Q: What does GGA-PBE give for TiCu (P-6m2)?
A: The unit cell dimension a is 2.704 angstrom, the c lattice constant is 4.557 angstrom, the density is 6.410 g/cm3 and the mean nearest-neighbour distance is 2.704 angstrom.
Measurements on TiCu (amorphous) find a density of 6.25 g/cm³.

Q: What does r2SCAN+D3(BJ) give for CrI2 (P21) (+4.5% biaxial strain in the (010) plane, other dimensions held) (remark: doubtful)?
A: The calculated electronic band gap is 0.8 eV.

Task: estimate the GFN1-xTB (tight binding) result for In2GaAlP4 (Cm).
Answer: atomic volume 24 Å³/atom

Q: What does SevenNet-l3i5 (machine-learned potential) give for VNbO4 (Imm2)?
A: The atomic volume is 19 Å³/atom.

Q: What does PET-OMat-S (machine-learned potential) give for TiNbSi4 (F222) (-1.5% isotropic strain within the (001) plane)?
A: The atomic volume is 14 Å³/atom.

Task: estimate the Tersoff (force field) result for GeSi4 (C2/m) (+1% uniaxial strain along [010]).
Answer: energy difference ΔE with respect to the unstrained lattice 0.917 meV per atom and uniaxial stress (+ tensile, − compressive) 1.429 GPa

Task: estimate the GGA-PBEsol result for Sn4SeSTe2 (P2/m).
Answer: ΔEf -0.4 eV atom⁻¹

Q: What does LDA (VWN) give for TaZrCN (R3m)?
A: The near-Fermi-level density of states (DOS, window half-width ≈ 0.2 eV) is 0.298 states/eV per atom and the mean Fermi speed is 7.601 10⁵ m/s.